First-principles data

Ru(C2H5)F4(a) → RuF4(a) + C2H5(a) on the ruthenium (0001) surface by harmonic transition-state theory on r2SCAN+rVV10//rev-vdW-DF2 (remark: the same calculation in rev-vdW-DF2 missed its lab check on barriers; the saddle has no imaginary mode on a rigid slab; further bonds break past the saddle) -> log10 k_fwd (s⁻¹) at 200 °C 8.9, log10 k_fwd (s⁻¹) at 300 °C 9.6, log10 k_fwd (s⁻¹) at 400 °C 10.1, log10 of the backward rate constant in site⁻¹ s⁻¹ at 300 °C and unit coverages 7.6
surface reaction Hacac(ads) → acac(ads) + H(ads) on Mo(111), Hacac: acetylacetone (enol), acac: acetylacetonate by harmonic transition-state theory on r2SCAN+rVV10//rev-vdW-DF2 (remark: the same calculation in rev-vdW-DF2 missed its lab check on barriers) -> log10 k_fwd (s⁻¹) at 200 °C 9.9, log10 k_fwd (s⁻¹) at 300 °C 10.6, log10 k_fwd (s⁻¹) at 400 °C 11.0, log10 of the backward rate constant in site⁻¹ s⁻¹ at 300 °C and unit coverages -0.9, log₁₀ of the surface reaction probability per collision from the gas phase at 300 °C 0.0